DFT results

As measured, Tl2S5 (P212121) has a density of 5.19 g/cm³ (orthorhombic). Calculations on thallium pentasulfide [P2$_1$2$_1$2$_1$] with r²SCAN+rVV10 yield an energy above the ground-state hull of 0.0 meV atom⁻¹, a cohesive energy per atom of 3.07 eV/atom, a density of 5.25 g/cm³ and a ΔE$_f$ with SOC of -0.158 eV/atom. With r²SCAN, we obtain for C$_{10}$H$_6$O$_2$S$_2$ [P2$_1$/c] a r2SCAN band gap without spin-orbit coupling of 2.09 eV.